We ran harmonic transition-state theory on RPBE//rev-vdW-DF2 on dissociation of adsorbed cyclo[CCH<sub>2</sub>CH<sub>2</sub>CHCHCHCH<sub>2</sub>CH] into cyclo[CCCH<sub>2</sub>CH<sub>2</sub>CHCHCHCH<sub>2</sub>]* and H* on Rh(211) and found that its log10 k<sub>fwd</sub> (s⁻¹) at 200 °C is 7.1, its log10 k<sub>fwd</sub> (s⁻¹) at 300 °C is 8.2, its log10 k<sub>fwd</sub> (s⁻¹) at 400 °C is 8.9 and its log10(k<sub>rev</sub>/s⁻¹) at 300 °C, per site at unit coverages is 4.1. When the reaction Ir(EtCp)(cod)* → Ir(cyclo[CCH2CH2CHCHCH2CH2CH])(EtCp)* + H* on Ir(111) precovered with 5.0 O per nm² (1.61 nm² cell, cod: 1,5-cyclooctadiene) is calculated with harmonic transition-state theory on r2SCAN+rVV10//rev-vdW-DF2 (remark: the same calculation in rev-vdW-DF2 missed its lab check on clean surfaces' barriers; the barrier may be too high, as the path starts above the reactants' lowest state; may be too fast, as any rise to the separated fragments isn't counted), the log10 k<sub>fwd</sub> (s⁻¹) at 200 °C is 6.3, the log10 k<sub>fwd</sub> (s⁻¹) at 300 °C is 7.5 and the log10 k<sub>fwd</sub> (s⁻¹) at 400 °C is 8.4.